r2SCAN meta-GGA predicts that the (210) surface of ZrRhSi (Pnma) has a surface energy per unit area of 2.07 J m⁻². DFT-LDA predicts that YTa3N6 (No. 11) has a mean atomic volume of 10.9 Å³/atom. r2SCAN meta-GGA predicts that a H interstitial in Mo3C2 (No. 167) has a change in total magnetization of the cell upon insertion of one H atom of 0.00 Bohr magnetons. HSE06 hybrid DFT predicts that BaCu2Se3 (No. 63) has a calculated smallest direct band-gap energy Eg,dir of 0.45 eV. r2SCAN+rVV10 predicts that CuInTeS (No. 24) has a formation energy of -0.44 eV atom⁻¹. r2SCAN meta-GGA predicts that Zr2AlGe (10-1) (No. 11) (remark: on (10−1), next to Zr) has a r2SCAN H2* dissociation barrier of 0.22 eV and a H2 dissociation TS energy (r2SCAN) of -0.12 eV. r2SCAN meta-GGA gives YZrNi8B2 (10-11) (No. 191) (without spin polarization) a surface energy per unit area of 2.31 J m⁻². Measurements on PbCl2 (Pnma) find a formation enthalpy of -359.1 kJ/mol (C23, 298 K). r2SCAN+rVV10 gives cotunnite (PbCl2) (Pnma) a formation energy of -1.46 eV atom⁻¹.